DFT results

With DFT (PBE), we obtain for BaFe2SnO6 in P4/mmm, #123 (on the lattice of PbFe2SnO6) an average nearest-neighbor distance of 2.072 Å and a ⟨dNN⟩ (Ba site, 12-fold coordination) of 2.791 Å.

With EAM (force field), we obtain for CoPdNi in P3m1, #156 an atomic volume of 12.6 Å³/atom.